Calculations on tetragonal LaMnIn₅ (P4/mmm, no. 123) with PET-OMat-S (machine-learned potential) yield a polycrystalline shear modulus in the Voigt-Reuss-Hill approximation of 26.45 GPa, a polycrystalline Young's modulus (Hill) of 67.77 GPa, an elastic stiffness constant C11 of 84.18 GPa, an elastic stiffness constant C12 of 20.75 GPa, an elastic stiffness constant C13 of 43.07 GPa and an elastic stiffness constant C33 of 88.97 GPa.